Simulation summary

1. alpha-tin [Fd-3m, #227], under biaxial strain of -1% in the (110) plane: GFN1-xTB (tight binding) lowest optical phonon frequency at Γ (imaginary shown as negative) 215.8 cm-1
2. MgScZr2N [P4/mmm, #123]: PET-MAD-S 1.6 (machine-learned potential) lowest optical phonon frequency at Γ (imaginary shown as negative) 184.5 cm-1
3. Fe4Al3 [I4/mmm, #139], under uniaxial strain of +4.5% in the [001] direction, other dimensions fixed: PET-OMat-S (machine-learned potential) lowest optical phonon frequency at Γ (imaginary shown as negative) 109.0 cm-1
4. KTlPb2Cl6 [R3, #146]: HSE06 lowest optical phonon frequency at Γ (imaginary shown as negative) 37.02 cm-1
5. Al5As2P3 [R3m]: PBEsol lowest optical phonon frequency at Γ (imaginary shown as negative) 58.06 cm-1
6. AlTeS [Cmcm, #63], at 4.5 GPa: r²SCAN lowest optical phonon frequency at Γ (imaginary shown as negative) -193.9 cm-1
7. RbLiH2I4 [I222]: HISS lowest optical phonon frequency at Γ (imaginary shown as negative) -343.2 cm-1
8. Pt2CdCu [P4mm, #99]: PBEsol lowest optical phonon frequency at Γ (imaginary shown as negative) 83.46 cm-1, electron-phonon coupling constant λ 0.221